gas-phase reaction Ru(C2H5)Cp(CO)2 + SiH(OSiH3)3 → RuH(C2H5)(CO)2 + Si(OSiH3)3(cyclo[CHCHCHCHCH]), second reactant: a molecular model of a hydride; surface modeled: silica; transition-state theory with Eckart tunneling on PW6B95-D3(BJ)//ωB97X-D3(BJ) (remark: not checked against measurements); log10 of the rate constant in cm³ molecule⁻¹ s⁻¹ (100 °C, high-pressure limit): -42.4; log10 of the rate constant in cm³ molecule⁻¹ s⁻¹ (200 °C, high-pressure limit): -37.0; log10 of the rate constant in cm³ molecule⁻¹ s⁻¹ (300 °C, high-pressure limit): -33.5; log10 of the rate constant in cm³ molecule⁻¹ s⁻¹ (400 °C, high-pressure limit): -30.9
α-cristobalite SiO₂(101) surface with 4.9 single silanol groups per nm², C atom (in C6H18N3Zr; bonded to 2 H, N and C; one of 2 alike) of the adsorbed product of the step O-Zr(NEtMe)3* + NH3 → O-Zr(NH2)(NEtMe)2* + HNEtMe (earlier: Zr(NEtMe)4 binds at O-H and loses NEtMe as HNEtMe), coverage 0.61 per nm²; PBEsol ΔSCF on r²SCAN+rVV10 geometries (remark: its lab check passed, but had no case like this; the product may have lower forms); core-level C 1s binding energy (from the vacuum level of the adsorbate-free surface, calibrated to one measured line): 290.70 eV
zinc-blende GaAs [F-43m], Be on Ga's site next to a vacancy of As, charge -1, spin 1/2, about Cs symmetry, nucleus: Ga with 4 As at 2.45 to 2.46 Å, 4.14 Å from the atom with the most spin; DD-PBE0 on HSE06 geometries (remark: this charge is never the stable one; the isotropic part lacks core polarization); isotropic ⁶⁹Ga hyperfine coupling a: 130 MHz; axial ⁶⁹Ga hyperfine coupling b (A∥ = a + 2b): 5.41 MHz
Ga vacancy decorated with H near the interface of a SiO2 overlayer on the polar faces of GaN, 3.3 Å inside GaN from interface 1, SiO2/GaN on the (0001) Ga face; DFT-HSE06 (remark: one site in one model; the defect moves or rebonds away from this site); net spin moment (charge state +3): 1 μB; length of the H atom's shortest bond, to N (charge state +3): 1.029 Å; intrinsic atomic orbital (IAO) charge of the H atom (charge state +3): 0.29 e; largest Hirshfeld spin of one atom, on N (charge state +3): 0.51 μB
single Mn adatom at a close-packed step on the V(110) surface; r²SCAN+rVV10 (remark: this method missed its lab check on barriers; the program warned about an electronic state; functionals disagree on its spin); hopping barrier on the upper terrace: 0.135 eV; barrier for descending the step by a hop, from its upper edge: 1.005 eV; barrier for descending the step by exchange, from its upper edge: 0.454 eV
polar Pca2₁ phase of HfO₂ with 6.25 cat.% Y and compensating vacancies on 1.56% of O sites, (001) film at -2% biaxial strain, one quasi-random Hf30Y2O63 cell, uniform polarization reversal through the tetragonal structure; HSE06 on r²SCAN+rVV10 geometries (remark: not checked against measurements); switching barrier: 55.6 meV per formula unit
amorphous InGaZnO_x (In/Ga/Zn molar ratio 2/3/1), O atom (bonded to 1 In and 2 Ga; to 2 In and 2 Ga without the defect; 2.75 Å from the defect) at an O vacancy holding one H (charge +1; as H on metal; the missing O was bonded to 2 In and 2 Ga; nearest metals In at 2.1 Å, Ga at 2.2 Å, Ga at 2.4 Å, In at 2.5 Å and Zn at 2.9 Å); DFT-r2SCAN (remark: such values missed their lab check; a learned potential made the glass); quadrupole coupling C_Q of ¹⁷O: -3.95 MHz; field-gradient asymmetry η: 0.75
cubic Ta (tantalum) [Im-3m], tungsten atoms randomly occupying tantalum lattice sites, 25.0 per 100 lattice sites, atoms at rest, averaged over directions; LDA + Kubo-Greenwood on PBEsol geometries; residual resistivity: 7.1 μΩ cm; residual resistivity per defect concentration: 0.28 μΩ cm per % of sites
gas-phase oxidative addition Pt(acac)2 + CH4 → PtH(acac)2(CH3), acac: acetylacetonate; PW6B95-D3(BJ)//ωB97X-D3(BJ) (remark: the same calculation in ωB97M-V missed its lab check on transition metals' reaction enthalpies); reaction enthalpy at 298 K: 77.0 kJ/mol
the aqueous conversion of [Si(C3H2O4)2(OH)2]²⁻ (octahedral, singlet, ligand bound by 4 carboxyl O) to [Si(C3H2O4)(C3H3O4)(OH)3]²⁻ (trigonal bipyramidal, singlet, ligand bound by 2 carboxyl O, protonated at carboxyl O), balanced by liquid water; ligand, in any protonation state: malonate; ωB97M-V/SMD//B3LYP-D4 with no outer waters (remark: not checked against measurements); standard Gibbs energy change at 25 °C: 20.9 kJ/mol
the product complex of the gas-phase protolysis Nb((CH3)3CN)(N(CH3)2)3 + H2O2 → Nb((CH3)3CN)(N(CH3)2)2(OOH) + HN(CH3)2, singlet; PBE0-D3(BJ)//ωB97X-D3(BJ) (remark: not checked against measurements); enthalpy at 298 K relative to the separated reactants: -124.7 kJ/mol
unmodified nickel (111), ordered monolayer of the thiol C8H18S (R-SH → RS* + ½ H2, R = octyl), 3.85 molecules per nm², 1 per cell; r²SCAN+rVV10 on rev-vdW-DF2 geometries (remark: this kind of calculation missed its lab check; such changes were mostly too negative); change in work function on coating: -1.28 eV
polar Pca2₁ phase of HfO₂ with 6.25 cat.% Gd and compensating vacancies on 1.56% of O sites, clamped to the polar phase's (001) plane at -3% biaxial strain, in its own lowest orientation, one quasi-random Hf30Gd2O63 cell; DFT-r2SCAN (remark: not checked against measurements); energy relative to the polar Pca21 film: -61.0 meV per formula unit
cubic C (carbon) [Fd-3m], substitutional O impurity complexed with a monovacancy, in its lowest form at each charge; DFT-HSE06 (remark: the spin is unsure); transition level above the valence band top at a hydrostatic volume change of -1.5% (0/-1): 3.088 eV; transition level above the valence band top at a hydrostatic volume change of +1.5% (0/-1): 2.933 eV; transition level above the valence band top at -2% biaxial strain in the (001) plane in the most favourable orientation (0/-1): 2.861 eV; transition level above the valence band top at +2% biaxial strain in the (001) plane in the most favourable orientation (0/-1): 2.476 eV; transition level above the valence band top at -1% strain under uniaxial stress along [110] in the most favourable orientation (0/-1): 2.902 eV; transition level above the valence band top at +1% strain under uniaxial stress along [110] in the most favourable orientation (0/-1): 2.853 eV
amorphous silicon oxycarbide with 9% C and no H (modelled as Si42C10O64), reaction Si-O + CH3OH → Si-OCH3 + H-O of one molecule with one Si-O bond, at one 1.67 Å bond picked as typical, with the attacked Si bonded to 3 O and 1 C, and the leaving O to 2 Si at an angle of 131° to the bond; r²SCAN+rVV10 (remark: the glass is a bond-switching model); zero-point correction to the transition-state energy (relative to the free gas and the empty glass): 0.01 eV; zero-point correction to the reaction energy (from the free gas and the empty glass): 0.16 eV
bare anatase TiO2(101), Si atom (bonded to 3 Cl and Si; one of 2 alike) of intact adsorbed Si2Cl6, coverage 0.86 per nm²; r²SCAN ΔSCF on r²SCAN+rVV10 geometries (remark: not checked against measurements; at best metastable, as a reacted form is lower); core-level Si 2p3/2 binding-energy shift (relative to Si bonded to 3 Cl and Si in gaseous Si2Cl6): -0.41 eV; initial-state part of the Si 2p3/2 shift (relative to Si bonded to 3 Cl and Si in gaseous Si2Cl6): 0.61 eV; final-state (screening) part of the Si 2p3/2 shift (relative to Si bonded to 3 Cl and Si in gaseous Si2Cl6): -1.02 eV
one Au adatom at the A step of Ti(0001), the step with a square microfacet; r²SCAN+rVV10 (remark: this method missed its lab check on barriers); hopping barrier on the upper terrace: 0.088 eV; hopping barrier along the step's foot: 0.291 eV; barrier for descending the step by a hop, from its upper edge: 0.528 eV; Ehrlich-Schwoebel barrier by a hop (descent saddle less terrace saddle): 0.484 eV; barrier for descending the step by exchange, from its upper edge: 0.230 eV; Ehrlich-Schwoebel barrier by exchange (descent saddle less terrace saddle): 0.186 eV
hexagonal Ru (ruthenium) [P6₃/mmc], zirconium atoms randomly occupying ruthenium lattice sites, 6.2 per 100 lattice sites; DFT-PBEsol; shortest distance from Zr to the nearest Zr: 2.84 Å; shortest distance from Zr to the nearest Ru: 2.59 Å; shortest distance from Ru to the nearest Ru: 2.53 Å
beta-gallium oxide, Mg atom occupying a Ga lattice site complexed with a Ga vacancy, on the Ga site with 4 O neighbours at a mean 1.84 Å and the Ga site with 6 O neighbours at a mean 2.00 Å, net spin 2 μB at charge -2 and 1 μB at charge -3, in a metastable form at charge -3; DD-r²SCAN (remark: the pair isn't bound at some charges; the host also self-traps holes; its two charges lie on unlike sites; from an extrapolated curve; such barriers missed their lab check, and real ones can be far lower); classical capture barrier from the configuration-coordinate curves (hole capture at charge -3): 1.05 eV
gaseous Mo(EtCp)(CO)2, name: dicarbonyl(ethylcyclopentadienyl)molybdenum; G0W0@ωB97X-D3(BJ)//ωB97X-D3(BJ) (remark: not checked against measurements); binding energy of occupied level 7 (counted from the highest, with levels of like energy grouped): 13.3 eV; binding energy of occupied level 8 (counted from the highest, with levels of like energy grouped): 13.6 eV; binding energy of occupied level 9 (counted from the highest, with levels of like energy grouped): 14.0 eV; binding energy of occupied level 10 (counted from the highest, with levels of like energy grouped): 14.2 eV; binding energy of occupied level 11 (counted from the highest, with levels of like energy grouped): 14.3 eV; binding energy of occupied level 12 (counted from the highest, with levels of like energy grouped): 14.4 eV
Au_5 on F-terminated TiN(111), F filling every site of the next N layer, lowest form found, unreacted with the surface; RPBE (remark: the same calculation in r2SCAN+rVV10 missed its lab check; a larger cell may hold a lower, longer shape; rests on an intact structure that is metastable against reacting with the surface; the program warned about an electronic state; a cluster changed between flat and heaped in this method; the heaped form may be barely stable, or a saddle; an idealized termination); energy to split into adsorbed clusters of 3 and 2 atoms: 1.83 eV
Mg/W co-substituted anatase TiO₂ with 1 Mg and 1 W on the Ti sublattice per 16 f.u., lowest arrangement found, stress-free, space group Pmm2, the ideal anatase cell's axes a ≤ b; PBEsol on r²SCAN+rVV10 geometries (remark: this method missed its lab check); optical permittivity along a: 6.56; optical permittivity along b: 6.48; optical permittivity along c: 5.93
bare Pt(111), ordered monolayer of the amine C12H27N (R-NH2 → RNH2*, R = dodecyl), 4.28 molecules per nm², 2 per cell; rev-vdW-DF2; number of gauche bonds in the tails: 0 per cell; mean number of bonds to the surface: 1 per molecule; mean bond length from the molecule's N to the surface's Pt: 2.17 Å
SiH₃Cl/NbSi₂(10-12) (Si termination, N(CH₃)₂ precoverage 3.9 nm⁻²), 1.53 nm² cell; rev-vdW-DF2 (remark: this method missed its lab check on clean surfaces; an adsorbed state may be short-lived); adsorption energy (negative if bound): -0.32 eV
Si₂Cl₆* → 2SiCl₃* step on Si-terminated TaSi₂(10-12) + 15.7 F/nm², 1.53 nm² cell; harmonic transition-state theory on optB88-vdW//rev-vdW-DF2 (remark: the same calculation in rev-vdW-DF2 missed its lab check on clean surfaces' barriers; the surface itself rearranges; the layer rearranges into a lower form than its reference; the layer has a lower arrangement that the search missed; the barrier may be far too high, as the path may not begin at the reactant's lowest pose; counts from the reactant's rearranged layer; the top may be too high, as its layer is in a higher form than the reactant's; the search may have missed a lower arrangement of the layer; may include a further rebuilding of the surface; may be too fast, as any rise to the separated fragments isn't counted; further bonds break past the saddle); log10 of the forward rate constant in s⁻¹ (200 °C): -30.6; log10 of the forward rate constant in s⁻¹ (300 °C): -23.0; log10 of the forward rate constant in s⁻¹ (400 °C): -17.7
reaction Ni(EtCp)* → Ni(cyclo[C(CHCH3)CHCHCHCH])* + H* on Al-terminated Ni2Al3(10-11); rev-vdW-DF2 (remark: this method puts whole depositions too far uphill); reaction energy (each species adsorbed separately): -0.17 eV
amorphous In-Ga-Zn oxide (In:Ga:Zn = 1:4:1), O atom (bonded to 1 In, 1 Ga and 1 Zn; 1.52 Å from the defect) at interstitial H (charge +1; as a hydroxyl; nearest metals Ga at 2.3 Å, In at 2.5 Å, In at 2.5 Å, Ga at 2.6 Å and Ga at 2.8 Å); DFT-r2SCAN (remark: such values missed their lab check; a learned potential made the glass); quadrupole coupling C_Q of ¹⁷O: 3.39 MHz; field-gradient asymmetry η: 0.64
surface obtained by adding 0.8 HCl units per nm² to clean Ge(100) with p(2×2) dimer buckling, recoil ejection of H from the surface, kick along the outward normal to the H atom, which has 1 H-Ge bond to the surface and lies 0.52 Å below the highest atom, 1.28 nm² cell at 0 K; r²SCAN+rVV10 on r²SCAN geometries (remark: the same calculation in r2SCAN missed its lab check on differences between elements' cohesive energies); frozen-atom removal energy (to take neutral H far away with every atom frozen): 3.15 eV
AlCp adsorbed on Al/Ru-terminated RuAl(110); detailed balance with unit sticking on r²SCAN+rVV10//rev-vdW-DF2 (remark: the same calculation in rev-vdW-DF2 missed its lab check on binding energies; an adsorbate's ring lies on the surface, and has nearly left its metal; the slab's lower magnetic state isn't used); log10 of the desorption rate constant in s⁻¹ (200 °C): -17.3; log10 of the desorption rate constant in s⁻¹ (300 °C): -11.2; log10 of the desorption rate constant in s⁻¹ (400 °C): -6.9
a-GaZnO (Ga:Zn = 1:2), O atom (neighbours Ga at 1.89 Å (which has 4 O), Zn at 1.99 Å (4 O), Zn at 2.00 Å (4 O), Zn at 2.11 Å (4 O)), defect-free, quenched sample 6, 1 eV broadening, energy scale calibrated to ZnO's measured peak; LAK with a full core hole on r²SCAN geometries (remark: not checked against measurements; a learned potential made the glass); peak cross-section of the O K-edge absorption (1st of 2 peaks): 1.21 Mb; peak cross-section of the O K-edge absorption (2nd of 2 peaks): 0.42 Mb
the first intermediate in the aqueous cleavage of the Si-O bond of Si(CF3)(OH)2-OSiH3 (a cluster model of a low-k film or a silane's monolayer) by HF2⁻, 3 further explicit waters, etchant at 1 mol/L, associative path; at this point: adduct; ωB97M-V/SMD//B3LYP-D4; Si-O Wiberg bond order (bond to the leaving group): 0.67; intrinsic atomic orbital charge on the central Si: 1.77 e; intrinsic atomic orbital charge on the leaving O: -1.02 e; Si-F Wiberg bond order (new bond): 0.46
tetragonal ZrSiO₄ (zirconium silicate) [I4₁/amd], F atom occupying an O lattice site complexed with an O vacancy, charge -2, spin 1/2, about Cs symmetry, nucleus: O with 1 Si at 1.73 Å and 2 Zr at 2.10 to 2.23 Å, 3.89 Å from the atom with the most spin, mean of 2 alike; r²SCAN on HSE06 geometries; quadrupole coupling eQVzz/h of ¹⁷O: -2.75 MHz; net spin on the atom (in its Voronoi cell): 0.011 electrons